Computed values

Compound & Symmetry & Case & Method & Remark & Result \\
\hline
cubic boron arsenide & - & F interstitial, [defect] = 1×10²⁰ cm⁻³, q = -1, ignoring scattering from mobile carriers & PBEsol (partly with r2SCAN force constants) + T-matrix and Boltzmann transport & the same calculation in r2SCAN missed its lab check on dopants that give free carriers & lattice contribution to thermal conductivity at 300 K including boundary scattering with Lb = 20 nm 21.2 W/m·K; lattice contribution to thermal conductivity at 300 K including boundary scattering with Lb = 100 nm 68.7 W/m·K; lattice contribution to thermal conductivity at 300 K including boundary scattering with Lb = 1000 nm 169 W/m·K \\
diamond-cubic germanium & No. 227 & C substitutional, neutral charge state & r2SCAN + T-matrix and Boltzmann transport & this method missed its lab check & lattice heat conductivity for 1 × 10¹⁷ defects per cubic centimetre at 300 K 60.4 W/m·K; lattice thermal conductivity (LTC) with 1 × 10^18 defects/cm^3 at T = 300 K 60.1 W/m·K; lattice thermal conductivity at 300 K for a defect concentration of 1 × 10¹⁹ cm⁻³ 58.0 W/m·K; lattice thermal conductivity at 300 K for a defect concentration of 1 × 10²⁰ cm⁻³ 46.9 W/m·K; lattice part of the thermal conductivity at 300 K with 1 × 10²¹ defects per cm³ 26.2 W/m·K \\
rutile tin dioxide & - & isotropic average & PBEsol (partly with r2SCAN force constants) + Boltzmann transport (3- and 4-phonon scattering) & not checked against measurements & κL (300 K, isotopically pure) 40.2 W/m·K \\
β-Ga2O3 & C2/m & vacancy on O's site, threefold (two tetrahedral Ga neighbors) O site, charge +2, no free-carrier scattering, 1e20 defects/cm³, averaged over directions & PBEsol (partly with r2SCAN force constants) + T-matrix and Boltzmann transport & the same calculation in r2SCAN missed its lab check on dopants that give free carriers; the defect's scattering is probably a little low; a lower structure may have been missed; this charge state may not be the stable one & lattice contribution to thermal conductivity at 300 K including boundary scattering with Lb = 20 nm 4.67 W/m·K; lattice contribution to thermal conductivity at 300 K including boundary scattering with Lb = 100 nm 6.97 W/m·K; lattice contribution to thermal conductivity at 300 K including boundary scattering with Lb = 1000 nm 10.2 W/m·K \\
cubic diamond (carbon) & - & Zn interstitial, defect charge +2, carrier-phonon scattering not included & PBEsol (partly with r2SCAN force constants) + T-matrix and Boltzmann transport & the same calculation in r2SCAN missed its lab check on dopants that give free carriers; may not be converged in the phonon mesh; from a small supercell, whose images affect the defect strongly & lattice heat conductivity for 1 × 10¹⁷ defects per cubic centimetre at 300 K 2280 W/m·K; lattice thermal conductivity (LTC) with 1 × 10^18 defects/cm^3 at T = 300 K 2070 W/m·K; lattice thermal conductivity at 300 K for a defect concentration of 1 × 10¹⁹ cm⁻³ 1180 W/m·K; lattice thermal conductivity at 300 K for a defect concentration of 1 × 10²⁰ cm⁻³ 299 W/m·K \\
zinc-blende InAs & F-43m & S on As's site, charge +1, no free-carrier scattering, 1e20 defects/cm³ & PBEsol (partly with r2SCAN force constants) + T-matrix and Boltzmann transport & the same calculation in r2SCAN missed its lab check on dopants that give free carriers; the defect's scattering is probably a little low; the host's gap nearly or wholly closes in this functional & LTC at 300 K with the defect modelled solely by changes in interatomic force constants 18.2 W/m·K \\
3C-silicon carbide & No. 216 & C-site Co, q = +1, Co displaced from the lattice site on relaxation, similar to a vacancy–interstitial complex, without phonon–carrier scattering & PBEsol (partly with r2SCAN force constants) + T-matrix and Boltzmann transport & the same calculation in r2SCAN missed its lab check on dopants that give free carriers; the defect's scattering is probably a little low; may not be converged in the phonon mesh; from a small supercell, whose images affect the defect strongly; rough, as a distortion around the defect is nearly unstable & lattice heat conductivity for 1 × 10¹⁷ defects per cubic centimetre at 300 K 479 W/m·K; lattice thermal conductivity (LTC) with 1 × 10^18 defects/cm^3 at T = 300 K 453 W/m·K; lattice thermal conductivity at 300 K for a defect concentration of 1 × 10¹⁹ cm⁻³ 329 W/m·K; lattice thermal conductivity at 300 K for a defect concentration of 1 × 10²⁰ cm⁻³ 125 W/m·K \\
zinc-blende GaAs & F-43m & Zr on Ga's site, charge +1, no free-carrier scattering, 1e20 defects/cm³ & PBEsol (partly with r2SCAN force constants) + T-matrix and Boltzmann transport & the same calculation in r2SCAN missed its lab check on dopants that give free carriers; the defect's scattering is probably a little low; from a small supercell, whose images affect the defect strongly & LTC at 300 K with the defect modelled solely by changes in interatomic force constants 19.6 W/m·K \\